Computed values

Compound & Space group & System & Method & Remark & net magnetic moment μ [μB per atom] \\
\hline
CrTiHfN3 & P3m1 & (11-20) surface, 4.6 Å film & PBEsol & not the ground state; doubtful & 0.49 \\
Mn$_2$ScYCSi$_2$ & Cm, #8 & (0 1 0) surface, 7.4 Å thick film & PBEsol & - & 0.40 \\
Al$_3$Co$_4$Fe & P4/mmm, #123 & - & PBEsol & - & 0.64 \\
Co$_4$Mn & I4/m, #87 & (1 1 0) surface, 11.6 Å thick film & r2SCAN & - & 2.20 \\